bixbyite In2O3 [Ia-3], Zn on In's site, charge +1, spin 1, on the In site with 6 O at a mean 2.19 Å, about C2 symmetry, nucleus: In with 6 O at 2.15 to 2.26 Å, 2.26 Å from the atom with the most spin, mean of 2 alike by r2SCAN on HSE06 geometries (remark: a lower, rearranged state exists) => NQCC of ¹¹⁵In 155 MHz, net spin within the atom's Voronoi cell -0.005 electrons
InGaZnO4 [P2/m, No. 10], fluorine interstitial, Ga and Zn ordered in rows, charge 0, spin 1/2, about Cs symmetry, nucleus: In with 6 O at 2.16 to 2.25 Å, 5.15 Å from the atom with the most spin by r2SCAN on HSE06 geometries => NQCC of ¹¹⁵In 197 MHz, net spin within the atom's Voronoi cell -0.001 electrons